Calculated properties

Crystal, Symmetry, Functional, Mean electron mass [m_e]
cubic CaNiO2, "Fd-3m, #227", r2SCAN+U, 2.62
tetragonal TlSn2I5, "I4/mcm, #140", r2SCAN+rVV10, 0.33
cubic tellurium(VI) oxide, "Fd-3m, #227", r2SCAN, 0.29
monoclinic Zn2BeTe3, "Cc, #9", r2SCAN, 0.31
tetragonal GaSn2Br4Cl, "I4/mcm, #140", r2SCAN, 0.78
monoclinic MgSc2Te2I4, "C2/m, #12", r2SCAN+rVV10, 0.82
rhombohedral Pb3GeS4, "R3m, #160", r2SCAN, 0.21
CaInSeBr3, P3m1, r2SCAN+rVV10, 0.29
orthorhombic SrCdZnO3, "Cmcm, #63", r2SCAN, 0.36
AlOI, Pmmn, r2SCAN, 0.74
tetragonal CsGaTe2, "I-4m2, #119", r2SCAN+rVV10, 0.20
monoclinic Ba3In2As4, "C2/c, #15", r2SCAN+rVV10, 0.31
Cd9Te8Cl2, C2, r2SCAN+rVV10, 0.16
tetragonal thallous perrhenate, "I41/a, #88", r2SCAN, 1.45
trigonal Al4As2O9, "P-3c1, #165", r2SCAN, 2.73
orthorhombic GaTeCl, "Pnnm, #58", r2SCAN, 0.47